DFT results

1. Hf2Ni3 (space group I4/mmm): DFT-r2SCAN (ρλ)_max (worst transport axis) 24.5 ×10⁻¹⁶ Ω m²
2. Ni5IrZn6 (space group Cmmm, no. 65): DFT-r2SCAN (ρλ)_max (worst transport axis) 12.8 ×10⁻¹⁶ Ω m²
3. Sr2YNi9 (space group R-3m, no. 166): DFT-r2SCAN (ρλ)_max (worst transport axis) 25.9 ×10⁻¹⁶ Ω m², degree of spin polarization of the current 0.0 %
4. Au8Sb (space group I4/mmm, no. 139): DFT-r2SCAN (ρλ)_max (worst transport axis) 15.3 ×10⁻¹⁶ Ω m²
5. PtCu5Al2 (space group Pbam, no. 55): DFT-r2SCAN (ρλ)_max (worst transport axis) 11.2 ×10⁻¹⁶ Ω m²
6. Mg8NiAu2 (space group C2/m): DFT-r2SCAN (ρλ)_max (worst transport axis) 15.7 ×10⁻¹⁶ Ω m²
7. TiRhIn (space group P-62m, no. 189): DFT-r2SCAN (ρλ)_max (worst transport axis) 45.5 ×10⁻¹⁶ Ω m², degree of spin polarization of the current 4 %
8. Nb5Ru6Sb (space group Immm, no. 71): DFT-r2SCAN (ρλ)_max (worst transport axis) 39.4 ×10⁻¹⁶ Ω m²
9. Sr4AgSn3 (space group Pmm2, no. 25): DFT-r2SCAN (ρλ)_max (worst transport axis) 176 ×10⁻¹⁶ Ω m², degree of spin polarization of the current -13 %
10. LuIr3B2 (space group P6/mmm, no. 191): DFT-r2SCAN (ρλ)_max (worst transport axis) 25.5 ×10⁻¹⁶ Ω m²
11. Mg3AgZn8 (space group R3m, no. 160): DFT-r2SCAN (ρλ)_max (worst transport axis) 14.6 ×10⁻¹⁶ Ω m²
12. TiMoC2 (space group R-3m, no. 166): DFT-r2SCAN (ρλ)_max (worst transport axis) 15.3 ×10⁻¹⁶ Ω m²
13. NiHfTe (space group Cmcm): r2SCAN+rVV10 (ρλ)_max (worst transport axis) 392 ×10⁻¹⁶ Ω m²
14. HfZn12 (space group I4/mmm, no. 139): DFT-r2SCAN (ρλ)_max (worst transport axis) 17.9 ×10⁻¹⁶ Ω m²
15. Pd3Au2Ge (space group Cmmm, no. 65): DFT-r2SCAN (ρλ)_max (worst transport axis) 15.9 ×10⁻¹⁶ Ω m²
16. Mg5Rh6Zn (space group Immm): DFT-r2SCAN (ρλ)_max (worst transport axis) 9.68 ×10⁻¹⁶ Ω m²
17. V6Mo (space group C2/m, no. 12): DFT-r2SCAN (ρλ)_max (worst transport axis) 10.3 ×10⁻¹⁶ Ω m²
18. LaNi9Zn2 (space group P4/mbm): DFT-r2SCAN (ρλ)_max (worst transport axis) 18.8 ×10⁻¹⁶ Ω m², degree of spin polarization of the current 66 %
19. Zr4Ti2Ga3C3 (space group C2/c, no. 15): DFT-r2SCAN (ρλ)_max (worst transport axis) 54.1 ×10⁻¹⁶ Ω m²
20. BaNiPuS3 (space group Cmcm, no. 63): DFT-r2SCAN (ρλ)_max (worst transport axis) 577 ×10⁻¹⁶ Ω m², degree of spin polarization of the current 100 %
21. Y4BiAs2Te (space group P2/m): r2SCAN+rVV10 (ρλ)_max (worst transport axis) 32.3 ×10⁻¹⁶ Ω m²
22. PdZn3 (space group Pmmn, no. 59): DFT-r2SCAN (ρλ)_max (worst transport axis) 14.1 ×10⁻¹⁶ Ω m²
23. Hf4InC2P (space group P-6m2, no. 187): DFT-r2SCAN (ρλ)_max (worst transport axis) 90.0 ×10⁻¹⁶ Ω m²
24. Gd4Cu2O (space group I4/mmm): DFT-r2SCAN (ρλ)_max (worst transport axis) 29.9 ×10⁻¹⁶ Ω m²